First-principles data

Q: What does r²SCAN+rVV10 give for KNaPdC2 in P-3m1?
A: The net spin moment is 0.0 Bohr magnetons per atom.

Q: What does DFT (PBEsol) give for Ti3CrFe4 in Im-3m?
A: The net spin moment is 0.2 Bohr magnetons per atom.

Q: What does r2SCAN meta-GGA give for Ca2ReC2 in Pnma?
A: The net spin moment is 0.0 Bohr magnetons per atom.

Q: What does DFT (PBE) give for Na3(BF4)I2 in Cmc21?
A: The net spin moment is 0.0 Bohr magnetons per atom.

Q: What does r2SCAN meta-GGA give for RbBiClF6 in P-1?
A: The net spin moment is 0.0 Bohr magnetons per atom.

Task: estimate the r²SCAN+D4 result for H4SeO3Cl2 in P1.
Answer: net spin moment 0.0 Bohr magnetons per atom

Task: estimate the r2SCAN meta-GGA result for RhIrO4 in P21/c.
Answer: net spin moment 0.0 Bohr magnetons per atom

Q: What does r²SCAN+U give for Bi5Mn3Fe3O18 in P1?
A: The net spin moment is 0.0 Bohr magnetons per atom.

Q: What does DFT (PBE) give for V5Pd in F-43m?
A: The net spin moment is 0.3 Bohr magnetons per atom.

Task: estimate the r²SCAN+rVV10 result for Li2InAlS4 in I-4.
Answer: net spin moment 0.0 Bohr magnetons per atom

Task: estimate the r2SCAN meta-GGA result for BaRhF8 in P-1.
Answer: net spin moment 0.3 Bohr magnetons per atom

Task: estimate the DFT (PBE) result for V6Pd in Cmmm.
Answer: net spin moment 0.0 Bohr magnetons per atom